DFT results

Within HSE06, Na₃TeF in Pm3̄m (biaxially strained by -2.4% in the (001) plane) is found to have an atomic volume of 19.9 Å^3/atom.

Sr₃Sc₂O₆ in I4/mmm was studied in PBEsol, where its CBM effective mass equals 1.30 m0.

NbVN₂ in P3m1 was studied in PET-MAD-S 1.6 (machine-learned potential), where its G_Hill equals 37.94 GPa, its aggregate Young's modulus Y (VRH) equals 107.8 GPa, its elastic tensor component C11 equals 273.5 GPa, its elastic tensor component C12 equals 191.2 GPa, its elastic tensor component C13 equals 191.6 GPa and its elastic tensor component C33 equals 343.8 GPa.

Within HSE06, GaAlPSb in Pmm2 (+3% biaxial strain in the (010) plane, other dimensions held) is found to have a calculated band-gap energy of 0.60 eV.

ScHOSe in P2₁/m (using the YHOSe cell parameters) was studied in HISS, where its calculated minimum direct band gap equals 3.429 eV.

Within HSE06, La₂NiZn in Amm2 (at a pressure of 6 GPa) is found to have a density of electronic states g(E) within roughly 0.2 eV on either side of the Fermi level of 0.746 states/eV per atom and an average Fermi velocity of 2.578 10⁵ m/s.

Within PET-OMat-S (machine-learned potential), BaIn₂ in P6/mmm is found to have an atomic volume of 36.7 Å^3/atom.

Cs2PtF4Cl2 in I4/mmm (+1% uniaxial strain along [001]) was studied in r²SCAN, where its cell length a equals 7.046 angstrom, its lattice constant c equals 8.392 angstrom, its ρ_calc equals 4.845 g/cm3, its average nearest-neighbour interatomic distance equals 2.336 angstrom, its shortest Cl–X distance (X in the first shell) equals 2.317 angstrom and its distance from Cl to its farthest first-shell neighbor equals 2.317 angstrom.